First-principles data

| compound | space group | system | method | remark | result |
|---|---|---|---|---|---|
| monoclinic Co$_{2}$Ni$_{2}$SiGe | Pm | +1.5% uniaxial strain along [001] | SCAN | - | DOS within ~0.4 eV of E$_{F}$ 0.703 states/eV per atom |
| C14 Laves phase Be$_{2}$Cr | - | - | r2SCAN | doubtful | DOS within ~0.4 eV of E$_{F}$ 0.323 states/eV per atom |
| Ru4Pt2NiAl7 | P4mm | - | LDA | - | DOS within ~0.4 eV of E$_{F}$ 0.447 states/eV per atom |
| orthorhombic AuCu$_{3}$O$_{8}$ | Amm2 | at 8 GPa | PBE+D3(BJ) | - | DOS within ~0.4 eV of E$_{F}$ 0.589 states/eV per atom |
| Zr2Nb4C3N3 | P3m1 | -2.4% biaxial strain in the (10-10) plane | PBEsol | - | DOS within ~0.4 eV of E$_{F}$ 0.276 states/eV per atom |
| monoclinic TiV$_{3}$O$_{8}$ | Cm | -1.2% biaxial strain in the (001) plane | LDA | - | DOS within ~0.4 eV of E$_{F}$ 0.442 states/eV per atom; electron spin polarization in an energy window around E$_{F}$ 77.60 %; largest atomic spin magnetic moment 1.104 μB |
| trigonal Nb$_{4}$SSe$_{7}$ | P3m1 | -3% biaxial strain in the (0001) plane | r2SCAN+rVV10 | doubtful | DOS within ~0.4 eV of E$_{F}$ 0.649 states/eV per atom |
| Mg14ZnAl | Amm2 | - | revTPSS | - | DOS within ~0.4 eV of E$_{F}$ 0.372 states/eV per atom |
| LaFe4Sb12 | Im-3 | +0.75% biaxial strain in the (111) plane | PW91 | - | DOS within ~0.4 eV of E$_{F}$ 0.360 states/eV per atom |
| trigonal Sn$_{3}$Pb$_{3}$C$_{4}$Ge$_{2}$ | P3m1 | - | LDA | doubtful: the average over energy may be far from the value at the Fermi level itself, and can even change the other way | DOS within ~0.4 eV of E$_{F}$ 0.221 states/eV per atom |
| LaYV2O6 | Pmn21 | +3% shear strain between [001] and [100] | PBEsol | - | DOS within ~0.4 eV of E$_{F}$ 0.482 states/eV per atom; electron spin polarization in an energy window around E$_{F}$ 94.05 %; largest atomic spin magnetic moment 1.748 μB; E(ε) − E(0) 2.359 meV atom⁻¹; shearing stress 2.207 GPa |
| Ta2NbN3 | P3 | - | RPBE | - | DOS within ~0.4 eV of E$_{F}$ 0.113 states/eV per atom |
| hexagonal VNb$_{5}$N$_{6}$ | P-6m2 | +1% biaxial strain in the (11-20) plane | PBE | - | DOS within ~0.4 eV of E$_{F}$ 0.278 states/eV per atom; E(ε) − E(0) 3.970 meV atom⁻¹; avg. in-plane stress (+ = tension) 6.156 GPa |
| C14 W$_{2}$Ni$_{3}$Si | - | -1.5% uniaxial strain along [0001] | r2SCAN+rVV10 | - | DOS within ~0.4 eV of E$_{F}$ 0.861 states/eV per atom; E(ε) − E(0) 4.002 meV atom⁻¹; stress along the uniaxial loading direction (positive for tension) -7.277 GPa |
| In | Im-3m | - | LDA (VWN) | - | DOS within ~0.4 eV of E$_{F}$ 0.476 states/eV per atom |
| TaNbSSe3 | P3m1 | +1.5% biaxial strain in the (0001) plane | PBE+rVV10L | doubtful | DOS within ~0.4 eV of E$_{F}$ 0.685 states/eV per atom |
| tetragonal ScMn$_{2}$AlAs | I4mm | spins alternating (001) planes | PBEsol | - | DOS within ~0.4 eV of E$_{F}$ 0.629 states/eV per atom; largest atomic spin magnetic moment 2.144 μB; ΔE vs. FM start -13.04 meV per Mn atom |
| trigonal CSi$_{2}$ | P3m1 | - | LDA | - | DOS within ~0.4 eV of E$_{F}$ 0.143 states/eV per atom |
| hexagonal HfNi$_{6}$Ge$_{3}$Si$_{3}$ | P-6m2 | -2.25% biaxial strain in the (0001) plane, other dimensions held | PBEsol | - | DOS within ~0.4 eV of E$_{F}$ 0.559 states/eV per atom; E(ε) − E(0) 18.06 meV atom⁻¹; avg. in-plane stress (+ = tension) -10.36 GPa |
| trigonal Ru$_{2}$IrCo | P3m1 | +1% biaxial strain in the (0001) plane | r2SCAN | - | DOS within ~0.4 eV of E$_{F}$ 0.926 states/eV per atom; electron spin polarization in an energy window around E$_{F}$ -14.33 %; largest atomic spin magnetic moment 2.113 μB |
| orthorhombic Hf$_{2}$Ag | Fmmm | - | PBEsol | - | DOS within ~0.4 eV of E$_{F}$ 0.495 states/eV per atom |
| orthorhombic TiMoSe$_{4}$ | Imma | - | r2SCAN | - | DOS within ~0.4 eV of E$_{F}$ 0.591 states/eV per atom |
| NbWV2S8 | Imm2 | - | r2SCAN | - | DOS within ~0.4 eV of E$_{F}$ 0.556 states/eV per atom |
| hexagonal Nb$_{3}$AlC$_{2}$ | P6$_{3}$/mmc | - | LDA | - | DOS within ~0.4 eV of E$_{F}$ 0.288 states/eV per atom |